formula & space group & theory & cell length a [Å] & D$_{calc}$ [g/cm³] & average nearest-neighbor distance [Å] & shortest Ga–X distance (X in the first shell) [Å] & distance from gallium to the furthest atom in its first coordination sphere [Å] \\
\hline
Ga3O4 & Fd-3m & PBE & 8.612 & 5.681 & 2.051 & 2.050 & 2.051 \\